Calculated properties

Compound, Symmetry, Case, Method, Strain energy [meV per atom], Average in-plane stress (tensile positive) [GPa]
Hg3Zn2S5, R3m, +2% biaxial strain parallel to (11-20), MACE-MPA-0+D3(BJ) (machine-learned potential), 5.690, 1.962
alpha-Bi2O3, P21/c, +3% biaxial strain parallel to (001), PBEsol, 10.01, 3.111